MgNaTeI in #156
functional: PET-OMAD-S (machine-learned potential)
lowest optical phonon at the zone centre (negative if imaginary): 39.44 cm⁻¹
mean lattice thermal conductivity at 300 K: 0.946 W/(m K)
lattice thermal conductivity across the c axis at 300 K: 1.017 W/(m K)
lattice thermal conductivity along the c axis at 300 K: 0.805 W/(m K)
mean lattice thermal conductivity at 300 K with a single isotope of each element: 0.955 W/(m K)

MgNi₄Sb in #12
functional: HSE06
lowest optical phonon at the zone centre (negative if imaginary): -37.58 cm⁻¹

AlGa₃BN₅ in #160
functional: r²SCAN
lowest optical phonon at the zone centre (negative if imaginary): 92.08 cm⁻¹

delafossite CuInO2 in R-3m, +1.5% uniaxial strain along [11-20]
functional: MACE-MPA-0 (machine-learned potential)
lowest optical phonon at the zone centre (negative if imaginary): 112.5 cm⁻¹

Ge2SSe3 in P-1
functional: rVV10
lowest optical phonon at the zone centre (negative if imaginary): 58.39 cm⁻¹

In₅N₃P₂ in #160
functional: PBEsol
lowest optical phonon at the zone centre (negative if imaginary): 36.52 cm⁻¹

K₂CsP in #225
functional: LDA
lowest optical phonon at the zone centre (negative if imaginary): 75.41 cm⁻¹

Pb₂PtRhTi₂ in #187
functional: r²SCAN
lowest optical phonon at the zone centre (negative if imaginary): 59.32 cm⁻¹

tellurium in #152, applied [0001]–[1-100] shear of +3%
functional: optB88-vdW
lowest optical phonon at the zone centre (negative if imaginary): 80.32 cm⁻¹

MgCaRb₂Sb₂ in #115
functional: PET-OMAD-S (machine-learned potential)
lowest optical phonon at the zone centre (negative if imaginary): 58.37 cm⁻¹
mean lattice thermal conductivity at 300 K: 1.320 W/(m K)
lattice thermal conductivity across the c axis at 300 K: 1.512 W/(m K)
lattice thermal conductivity along the c axis at 300 K: 0.936 W/(m K)
mean lattice thermal conductivity at 300 K with a single isotope of each element: 1.334 W/(m K)

BCl in P42/nmc
functional: rVV10
lowest optical phonon at the zone centre (negative if imaginary): 31.32 cm⁻¹

InSiS3 in P-31m, +1% biaxial strain in the (0001) plane
functional: r2SCAN+D3(BJ)
lowest optical phonon at the zone centre (negative if imaginary): 57.35 cm⁻¹

SbP₃ in #146
functional: r²SCAN
lowest optical phonon at the zone centre (negative if imaginary): 147.0 cm⁻¹
mean lattice thermal conductivity at 300 K: 11.53 W/(m K)
lattice thermal conductivity across the c axis at 300 K: 11.26 W/(m K)
lattice thermal conductivity along the c axis at 300 K: 12.07 W/(m K)
mean lattice thermal conductivity at 300 K with a single isotope of each element: 11.60 W/(m K)

ditungsten nitride in #194, +0.8% (0001) biaxial strain
functional: PBEsol
lowest optical phonon at the zone centre (negative if imaginary): 42.41 cm⁻¹

Sc₄AsSe₃ in #65, +1% (001) biaxial strain
functional: PBEsol
lowest optical phonon at the zone centre (negative if imaginary): 83.06 cm⁻¹

AlYN₂ in #156, -0.5% (10-10) biaxial strain
functional: r²SCAN
lowest optical phonon at the zone centre (negative if imaginary): 175.7 cm⁻¹
mean lattice thermal conductivity at 300 K: 20.66 W/(m K)
lattice thermal conductivity across the c axis at 300 K: 22.08 W/(m K)
lattice thermal conductivity along the c axis at 300 K: 17.81 W/(m K)
mean lattice thermal conductivity at 300 K with a single isotope of each element: 20.66 W/(m K)

CdLi₂GeS₃Se in #8
functional: HSE06
lowest optical phonon at the zone centre (negative if imaginary): 71.46 cm⁻¹

BaRbCO₃F in #187
functional: r²SCAN
lowest optical phonon at the zone centre (negative if imaginary): 31.99 cm⁻¹
mean electronic relative permittivity: 2.304
long-wavelength refractive index (mean over directions): 1.518
birefringence (extraordinary less ordinary index): -0.104

TiHf₂N₂ in #160
functional: PBEsol
lowest optical phonon at the zone centre (negative if imaginary): 63.50 cm⁻¹

InHfSc₂C in #123
functional: HISS+SOC
lowest optical phonon at the zone centre (negative if imaginary): 129.9 cm⁻¹

HfCdN₂ in #156
functional: HISS
lowest optical phonon at the zone centre (negative if imaginary): 70.89 cm⁻¹

Zr4CuZn in P4/mmm, on the lattice of Ti4CuZn
functional: r²SCAN
lowest optical phonon at the zone centre (negative if imaginary): 87.02 cm⁻¹

CsFrAt₂ in #123, +0.8% (001) biaxial strain
functional: PBEsol
lowest optical phonon at the zone centre (negative if imaginary): 29.83 cm⁻¹
mean electronic relative permittivity: 3.935
long-wavelength refractive index (mean over directions): 1.984
birefringence (extraordinary less ordinary index): 0.000

AlRu₂P in #123
functional: vdW-DF2
lowest optical phonon at the zone centre (negative if imaginary): 89.45 cm⁻¹